When a Ga atom (bonded to 4 O at 1.83 to 1.86 Å) (the lower in coupling of 2 such) in amorphous InGaZnO4 (defect-free, quenched sample 1) is calculated with HSE06 on r2SCAN geometries (remark: such values missed their lab check; a learned potential made the glass), the ⁷¹Ga quadrupole coupling constant (C_Q) is -10.7 MHz.